Si substituting for Al at the metastable form of the coincidence interface of Al-terminated θ-CuAl2(001) with Ta-terminated WC-type TaN(0001), one solute atom per 1.08 nm², matched at 3:15 surface cells, rotated by 15°, TaN strained by 0.1% and -3.7% by r2SCAN meta-GGA (remark: not checked against measurements; an idealized interface, with no sites tried inside the TaN; the clean interface may be only metastable; the fracture surfaces are metastable; the host has moments that may be an artifact; the conductor would break within itself first) => free surface segregation energy, bulk CuAl2 substitutional site → CuAl2 fracture surface (negative when surface-bound) -0.82 eV